Computed values

| compound | space group | case | functional | remark | result |
|---|---|---|---|---|---|
| non-crystalline InGaZnO4 | - | O atom (bonded to 2 In and 2 Zn; 3.53 Å from the defect) at an O vacancy (charge 0; the missing O was bonded to 2 In, 1 Ga and 1 Zn; nearest metals In at 2.0 Å, In at 2.1 Å, Ga at 2.4 Å, Zn at 2.4 Å and In at 3.2 Å) | LAK on r²SCAN geometries | such values missed their lab check; a learned potential made the glass | ¹⁷O quadrupole coupling constant (C_Q) -2.40 MHz |
| reaction W((CH3)3CN)(N(CH3)2)* → W((CH3)3CN)* + N(CH3)2* on Si-terminated tetragonal WSi2(112) | - | - | r²SCAN+rVV10//rev-vdW-DF2 | the same calculation in rev-vdW-DF2 missed its lab check | forward activation barrier from the adsorbed reactant 0.63 eV |
| N_Se in free-standing monolayer 1T-PtSe2 | - | - | rev-vdW-DF2 | - | stable charge state at midgap Fermi level 0.00 e |
| gas-phase dissociative electron attachment e⁻ + BCl2(dmae) → BCl2 + dmae⁻ | - | dmae: 2-dimethylaminoethoxo | PBE0-D3(BJ)//ωB97X-D3(BJ) | not checked against measurements | 0 K thermochemical limit for the reaction 4.49 eV |
| surface reaction cyclo[CH(SiCl3)CHCHCHCH](ads) → cyclo[CH(SiCl2)CHCHCHCH](ads) + Cl(ads) on tetragonal MoSi2(112) (Si termination) | - | - | r²SCAN+rVV10//rev-vdW-DF2 | not checked against measurements; the surface itself rearranges | reaction energy relative to isolated adsorbed species, without coadsorbate interactions -1.06 eV |
| H-terminated Al0.25Ga0.75N(0001)-(2×2) with N adatoms | - | reaction Mg(C5H5)2(g) + H* → MgC5H5* + C5H6(g) (exchange with a surface group; the molecule's C atom bonds to the surface group's H atom, and the rest of the molecule stays on the surface) at a surface N adatom, 1.04 nm² simulation cell | HSE06-D3(BJ)//r²SCAN+rVV10 | not checked against measurements; one random arrangement of the alloy | energy of the separated products relative to the separated reactants 0.53 eV; reaction energy from separated reactants to adsorbed products, before desorption -0.25 eV; E_des (product) 0.78 eV |
| acac* → CH3C(O)CC(CH3)O* + H* on Al/Rh-terminated RhAl(110) | - | acac: acetylacetonate | RPBE//rev-vdW-DF2 | - | forward activation barrier from the adsorbed reactant 0.05 eV |
| clean, stepped (001) surface of silicon (2×1, SB steps, rebonded edge) | - | reaction SiH2Cl2(g) → SiHCl2* + H* (dissociative adsorption) at two neighbouring rebonded atoms at a step's foot (bare Si and bare Si), 4.73 nm² simulation cell | r²SCAN+rVV10 | not checked against measurements; the steps were kept buckled, though a level form with spins is lower in some methods | binding energy before reaction (negative if bound) -0.62 eV |
| gaseous Mo(iPr)Cl5 | - | name: pentachloro(isopropyl)molybdenum | ωB97X-D3(BJ) | - | central atom–ligand distance d(Mo–C) 2.243 angstrom; center-to-ligand d_min(Mo–Cl) 2.246 angstrom; largest Mo–Cl separation between centre and ligand 2.358 angstrom; smallest carbon–molybdenum–chlorine angle 73 degrees; maximum C–Mo–Cl valence angle 151 degrees; smallest angle subtended at molybdenum by two bonded chlorine atoms 79 degrees |
| amorphous Ga2O3 containing an H_i defect | - | mean of the samples | HSE06 (relaxed in HSE06) | a learned potential made the glass; the activation energy is too high, to judge by measurements | percolation threshold energy for long-range hopping above the most stable site, charge state +1 1.38 eV |
| GaF3 bulk phase | R-3c | etch reaction GaF3(s) + Hacac(g) → GaF2(acac)(g) + HF(g) | r²SCAN+rVV10 | - | energy change of the overall reaction per etched atom 1.83 eV |
| cleavage of chlorine from surface-bound SiHCl3, with SiHCl2 and Cl both staying adsorbed, on NiSi2(111) terminated by silicon | - | - | harmonic transition-state theory on rev-vdW-DF2 | this method missed its lab check on barriers | log10 of the forward rate coefficient in s⁻¹ at 200 °C 7.2; log10 of the forward rate coefficient in s⁻¹ at 300 °C 8.1; log10 of the forward rate coefficient in s⁻¹ at 400 °C 8.7; lg(k_rev/s⁻¹) at 300 °C, site-normalised, unit coverages 0.2; reactive sticking coefficient at 300 °C (log10) -4.8 |